DFT results

At the PET-OMAD-S+D3(BJ) (machine-learned potential) level, GaInTe3 (Cmc21, No. 36) shows a formation energy of -0.21 eV per atom. At the HSE12 level, In2Al2PAs3 (P-4m2) (+2% biaxial strain in the (110) plane) shows a volume of 25.2 Å³ per atom. According to SevenNet-0 (machine-learned potential), B2GaN2P (I-4m2, No. 119) (remark: doubtful: it relaxed to a cell whose proportions differ from the given one's by over 8%) has a bulk modulus of 166 GPa. According to PET-OMAD-S (machine-learned potential), Cu3Pt (Pm-3m, No. 221) has a volume of 12.3 Å³ per atom. At the rVV10 level, As2BiScSe4Te2 (Cm, No. 8) shows a formation energy of -0.48 eV per atom. According to rVV10, In3AlAsSb3 (Amm2) has a volume of 33.6 Å³ per atom. According to SG4, Al3P4Tl (P3m1, No. 156) has a volume of 21.7 Å³ per atom. At the r2SCAN level, IIn2LaO4 (P4/mmm, No. 123) shows a hole mass (harmonic mean over directions) of 0.769 m_e. According to SevenNet-0 (machine-learned potential), B3CMo6 (Amm2, No. 38) (-0.5% biaxial strain in the (001) plane) has a volume of 11.5 Å³ per atom. According to optB88-vdW, BaZn3In (I4mm) has a density of states within about 0.2 eV of the Fermi level of 0.594 states/eV per atom. According to LDA, PCl3 (P63) (remark: without LO-TO splitting) has a highest zone-center phonon of 492 cm⁻¹. According to HSE12, AgCu4Li5 (Cmmm, No. 65) (-2.25% uniaxial strain along [100]) (remark: doubtful) has an energy relative to the unstrained cell of 1.642 meV/atom.